Computed values

compound & method & remark & closest Al(ads)–Ru(surf) contact [Å] & closest F(ads)–Ru(surf) contact [Å] & d(Al–C) in the adsorbate [Å] & d(C–H) in the adsorbate [Å] & d(Al–F) in the adsorbate [Å] \\
\hline
Al(CH$_3$)F$_2$/Ru(0001) & rev-vdW-DF2 & some starts fell apart, so it may be short-lived & 2.64 & 2.23 & 1.95 & 1.10 & 1.76 \\